Crystal  Space group  Case  Theory  Ionization potential [eV]
normal spinel dimagnesium titanate (111) surface  -  outermost layer half a layer of Mg, subsurface 4 O, from the bulk band edges  DFT-r2SCAN  5.16
tetragonal BeTe₂Zn (102) surface  I4̄2d  outermost layer Te, subsurface Zn₂Be₂Te₂, from the bulk band edges  DFT-HSE06  5.64
triclinic AgCu₃In₄Te₈ (102) surface  P1  outermost layer 2 Te, subsurface AgCuIn₂, from the bulk band edges  r2SCAN+rVV10  4.87
orthorhombic Ca₄NPSe (010) surface  Cmcm  outermost layer Ca, subsurface Ca and PSe, from the bulk band edges  DFT-r2SCAN  3.21